DFT results

HSEsol predicts that a (0001)-oriented trigonal Ga<sub>3</sub>Fe<sub>2</sub> surface (P-3m1) (19.5 Å film) has a magnetic moment of 1.1 μB per atom.
GGA-PBEsol predicts that orthorhombic Ga<sub>4</sub>IrFeY<sub>2</sub> (Amm2) (remark: not the ground state) has a magnetic moment of 0.2 μB per atom.
LDA predicts that a (11-20) slab of hexagonal CsNiBr<sub>3</sub> (cesium nickel bromide) (P6<sub>3</sub>/mmc) (14.8 Å film) has a magnetic moment of 0.4 μB per atom.
r²SCAN gives the (101) surface of FeSn4 (P4/mcc) (6.4 Å film) a magnetic moment of 0.3 μB per atom.
GGA-PBEsol predicts that a (110)-oriented cubic AlFeRuTa surface (F-43m) (8.5 Å film) has a magnetic moment of 0.1 μB per atom.
HSE predicts that a two-dimensional (2D) nanosheet of rhombohedral CrV<sub>3</sub>Se<sub>8</sub> (R-3m) (1 layer) (remark: doubtful: the cells may be in different spin or electronic states, so their differences needn't come from the stated change) has a magnetic moment of 0.5 μB per atom.
r²SCAN gives the (0001) surface of GdCd3 (P63/mmc) (4.9 Å film) a magnetic moment of 2.1 μB per atom.
r²SCAN predicts that tetragonal Co<sub>4</sub>Mn (I4/m) has a magnetic moment of 2.1 μB per atom.
r²SCAN predicts that monoclinic AgCu<sub>2</sub>Ni<sub>4</sub>Co<sub>5</sub> (Cm) has a magnetic moment of 1.0 μB per atom.
HSE predicts that a slab model of the (100) surface of Pt<sub>8</sub>Fe (about 8 Å thick ({110} on the underlying cubic axes)) has a magnetic moment of 0.8 μB per atom.
GGA-PBEsol predicts that orthorhombic Pt<sub>3</sub>Pd<sub>3</sub>Fe<sub>2</sub> (Fmmm) (remark: not the ground state) has a magnetic moment of 1.1 μB per atom.
LDA+SOC predicts that Fe3As (P63/mmc) has a magnetic moment of 1.7 μB per atom.